According to PBE, the (11-20) facet of Ge3Si2Sn [P3m1] (H-passivated thin film, t = 8.1 Å) has an electron affinity of 3.17 eV.